Calculations on α-MoO3 [Pnma] with r2SCAN+U yield an E_f of -1.87 eV atom⁻¹. When MoO3 (Pnma) is measured, the formation enthalpy is -745 kJ/mol (orthorhombic, 298 K).
Calculations on Cd3SeS2 [Cmc21] with DFT-r2SCAN yield an E_f of -0.79 eV atom⁻¹.
With DFT-r2SCAN, we obtain for Nb2Ge [I4/mcm] an E_f of -0.43 eV atom⁻¹.
Calculations on Ti8BN7 [Fm-3m] (no spin) with DFT-r2SCAN yield an E_f of -1.78 eV atom⁻¹.
With r2SCAN+rVV10, we obtain for CrIn3Al8Sb12 [P1] an E_f of -0.16 eV atom⁻¹.
Calculations on Mg5O4(OH)2 [R-3m] with r2SCAN+rVV10 yield an E_f of -2.58 eV atom⁻¹.
Calculations on Cs4MnF6 [R-3c] with r2SCAN+U yield an E_f of -2.94 eV atom⁻¹.
With DFT-r2SCAN, we obtain for NaBrO2 [P21/c] an E_f of -0.60 eV atom⁻¹.
Calculations on In3AsO7 [Cmcm] with r2SCAN+rVV10 yield an E_f of -1.76 eV atom⁻¹.
Calculations on Ca3GeN [Pm-3m] with r2SCANh yield an E_f of -0.84 eV atom⁻¹.
Calculations on Cr2O3 [R-3c] with r2SCAN+U yield an E_f of -2.38 eV atom⁻¹. When it is measured, the formation enthalpy is -1141 kJ/mol, or -2.365 eV/atom (trigonal).
With DFT-r2SCAN, we obtain for HfCuSi [Pnma] an E_f of -0.65 eV atom⁻¹.
With DFT-r2SCAN, we obtain for A15 Nb3Pt an E_f of -0.46 eV atom⁻¹.
With DFT (LDA), we obtain for AgZn2InS4 [I-42m] an E_f of -0.63 eV atom⁻¹.
With DFT-r2SCAN, we obtain for Cu3Ag4 [I4/mmm] an E_f of 0.05 eV atom⁻¹.
Calculations on Pd6Ag5Sb [Pmmm] with DFT-r2SCAN yield an E_f of -0.19 eV atom⁻¹.